bixbyite In2O3 (Ia-3), P on O's site, charge +2, spin 1/2, about C1 symmetry, nucleus: In with 4 O at 2.07 to 2.17 Å and 1 P at 2.36 Å, 2.36 Å from the atom with the most spin
functional: r²SCAN on HSE06 geometries
remark: this charge is never the stable one
CQ(¹¹⁵In): -170 MHz
net spin within the atom's Voronoi cell: 0.005 electrons